LAK on r2SCAN geometries gives a Zn atom (bonded to 4 O; 3.32 Å from the defect) at an O vacancy (charge +2; the missing O was bonded to 2 In and 2 Zn; nearest metals Zn at 1.9 Å, Zn at 2.3 Å, In at 2.3 Å, In at 3.0 Å and Zn at 3.3 Å) in low-density amorphous InGaZnO4 (4.75 g/cm³) (remark: such values missed their lab check; a learned potential made the glass; the structure isn't a minimum in HSE06; includes a lasting rearrangement of the glass) an electric quadrupole interaction constant C_Q(⁶⁷Zn) of 47.7 MHz.